- Si(100)-(2×1) surface with every surface dimer terminated by one F per atom, etch step (*Si)2(*SiF)Si• + HBr(g) → (*Si)2(*SiF)SiBr + H(g) (the dangling bond taking Br from HBr), 1.18 nm² surface cell: transition-state theory on HSE06-D3(BJ)//r²SCAN+rVV10 with a ωB97M-V cluster correction (remark: r2SCAN+rVV10 missed its lab check on barriers; semilocal DFT tends to lower or remove radicals' barriers) log10(rate/s⁻¹) per free site, from the gas at 1 Torr and 25 °C -3.8, log10(rate/s⁻¹) per free site, from the gas at 1 Torr and 250 °C -0.4, log10(rate/s⁻¹) per free site, from the gas at 1 Torr and 600 °C 1.6, log10 of the surface reaction rate constant in s⁻¹ at 25 °C, from the adsorbed state 1.1, log10 of the surface reaction rate constant in s⁻¹ at 250 °C, from the adsorbed state 6.4, log10 of the surface reaction rate constant in s⁻¹ at 600 °C, from the adsorbed state 9.2